{"formula": "pristine Ru(0001)", "case": "reaction HfCl4 → HfCl3* + Cl* at a full inhibitor layer of trimethylamine (bound by NMe3 → C3H8N* + ½ H2; 3.2 per nm²), less one molecule per cell,, 1.57 nm² surface unit cell", "xc": "optB88-vdW//r²SCAN+rVV10", "remark": "not checked against measurements", "apparent activation energy relative to the separated reactants [eV]": -1.58, "surface reaction barrier starting from the adsorbed state [eV]": 0.42, "inhibitor-induced shift in transition-state energy (inhibited minus uninhibited surface, each at its best site) [eV]": 0.66, "reaction energy from the separated reactants to the adsorbed products [eV]": -1.84}
{"formula": "α-cristobalite SiO2(101) with 4.9 single silanols per nm²", "case": "N atom (in C4H11NSi; bonded to 2 C and Si; accepting an H bond from O) of the adsorbed product of the step O-SiMe2(NMe2)* + H → O-SiMe2(NMeCH2)* + H2 (earlier: SiMe2(NMe2)2 binds at O-H and loses NMe2 as HNMe2), coverage 0.61 per nm²", "xc": "r²SCAN+rVV10", "remark": "the product may have lower forms", "shortest N–C bond [angstrom]": 1.40, "N-C bond length (max) [angstrom]": 1.47, "N–Si bond length [angstrom]": 1.77, "H···A distance as acceptor A in O–H···A [angstrom]": 1.78, "vertical distance above the highest heavy atom of the adsorbate-free surface [angstrom]": 1.8}
{"formula": "Si–N bond-breaking reaction between H2PO4⁻ and a cluster mimicking silicon nitride (Si(NH2)3-NHSiH3) under aqueous conditions", "case": "associative attack at 1 molar etchant, with 3 more water molecules included explicitly", "xc": "LC-ωPBE-D3(BJ)/SMD//B3LYP-D4", "remark": "this method missed its lab check; probably overstates the barrier, as another protonated group would leave first; ωB97M-V's Si-N barriers are far below those from measured etch rates", "Gibbs free energy barrier at 25 °C (largest rise from the reactants or any preceding minimum, including off-path minima) [kJ mol⁻¹]": 51.8, "decadic logarithm of the Eyring–Polanyi rate per bond in s⁻¹ at 25 °C with etchant at 1 mol dm⁻³": 3.7}
{"formula": "Al(N(CH3)3)(ads) on NiAl(110) terminated by a mixed Al/Ni layer", "xc": "r²SCAN+rVV10//rev-vdW-DF2", "remark": "the same calculation in rev-vdW-DF2 missed its lab check", "E_f (vs. Al(s), CH4(g), NH3(g), H2(g)) [eV]": 1.52}